DFT results

Al1 Cu4 Mn1 [Cmmm] by r²SCAN => mean atoms-in-molecules (AIM) basin volume for Mn 11.3 Å3, mean atoms-in-molecules (AIM) basin volume for Cu 13.8 Å3, mean atoms-in-molecules (AIM) basin volume for Al 7.6 Å3
Mg5Zn4Ga [P4/mmm] by r²SCAN => mean atoms-in-molecules (AIM) basin volume for Mg 6.4 Å3, mean atoms-in-molecules (AIM) basin volume for Zn 28.4 Å3, mean atoms-in-molecules (AIM) basin volume for Ga 30.4 Å3
Ca1 Ru2 Si2 [I4/mmm] by r²SCAN => mean atoms-in-molecules (AIM) basin volume for Ca 12.8 Å3, mean atoms-in-molecules (AIM) basin volume for Ru 20.7 Å3, mean atoms-in-molecules (AIM) basin volume for Si 15.0 Å3
As4 Cu3 O16 Zn3 [P21/c] by r2SCAN+U => mean atoms-in-molecules (AIM) basin volume for Cu 10.1 Å3, mean atoms-in-molecules (AIM) basin volume for Zn 9.5 Å3, mean atoms-in-molecules (AIM) basin volume for As 7.7 Å3, mean atoms-in-molecules (AIM) basin volume for O 13.9 Å3
Al1 Ni5 Y1 [Pnma] by r²SCAN => mean atoms-in-molecules (AIM) basin volume for Y 13.5 Å3, mean atoms-in-molecules (AIM) basin volume for Ni 14.1 Å3, mean atoms-in-molecules (AIM) basin volume for Al 8.2 Å3
Ba7 Br2 O15 Ru4 [R-3m] by r²SCAN => mean atoms-in-molecules (AIM) basin volume for Ba 23.9 Å3, mean atoms-in-molecules (AIM) basin volume for Ru 10.2 Å3, mean atoms-in-molecules (AIM) basin volume for O 13.3 Å3, mean atoms-in-molecules (AIM) basin volume for Br 43.6 Å3
Ca5 Cl12 Sn1 [C2/m] by r2SCAN+rVV10 => mean atoms-in-molecules (AIM) basin volume for Ca 13.3 Å3, mean atoms-in-molecules (AIM) basin volume for Sn 22.6 Å3, mean atoms-in-molecules (AIM) basin volume for Cl 33.8 Å3
CaCo2BP [I4mm] by r²SCAN => mean atoms-in-molecules (AIM) basin volume for Ca 12.7 Å3, mean atoms-in-molecules (AIM) basin volume for Co 11.8 Å3, mean atoms-in-molecules (AIM) basin volume for B 12.0 Å3, mean atoms-in-molecules (AIM) basin volume for P 18.9 Å3